Simulation summary

Task: estimate the PBEsol result for an Al substitutional on Ge in GeSiN2O (P1, #1) (on 1 of 7 sublattice sites) (remark: doubtful: it relaxed to a cell whose proportions differ from the given one's by over 8%).
Answer: cell spin magnetic moment 1 μ_B and largest on-site spin moment 0.134 μ_B

Q: What does PBE give for a N substitutional on O (site 5 of 5) in SnHfPb2O6 (Amm2, #38) (x_N = 16.7%)?
A: The cell spin magnetic moment is 1 μ_B and the largest on-site spin moment is 0.497 μ_B.

Task: estimate the LAK result for a N substitutional on O (6-fold site) in A-type yttria (P-3m1, #164) (x_N = 5.56%).
Answer: cell spin magnetic moment 1 μ_B and largest on-site spin moment 0.578 μ_B

Task: estimate the r2SCAN result for an Ag substitutional on Si (site 1 of 2) in ordered Ge0.25Si0.75O2 (Immm, #71) (on 1 of 9 sublattice sites) (remark: doubtful).
Answer: cell spin magnetic moment 0.500 μ_B and largest on-site spin moment 0.215 μ_B

Q: What does LDA give for a neutral In vacancy (site 1 of 2) in ordered In0.5Ga0.5P (P3m1, #156) (calculated in a cell of 32 atoms) (remark: doubtful)?
A: The cell spin magnetic moment is 0.459 μ_B and the largest on-site spin moment is 0.087 μ_B.

Task: estimate the BLYP result for neutral interstitial H in ordered Ba0.25Sr0.75F2 (Pm-3m, #221) (calculated in a cell of 24 atoms).
Answer: cell spin magnetic moment 1 μ_B and largest on-site spin moment 0.375 μ_B

Task: estimate the LDA result for a neutral Al vacancy (next to 1 As and 3 Sb) in ordered AlAs0.5Sb0.5 (R3m, #160) (calculated in a cell of 28 atoms) (remark: doubtful).
Answer: cell spin magnetic moment 0.000 μ_B and largest on-site spin moment 0.000 μ_B

Q: What does PBE give for a Cu substitutional on Zn in ordered Mg0.5Zn0.5Se (P3m1, #156) (on 1 of 9 sublattice sites)?
A: The cell spin magnetic moment is 0.998 μ_B and the largest on-site spin moment is 0.295 μ_B.